rev-vdW-DF2 gives CrMoO₆ [P2₁/m, monoclinic] a reciprocal of the direction-averaged inverse hole effective mass of 1.957 m0.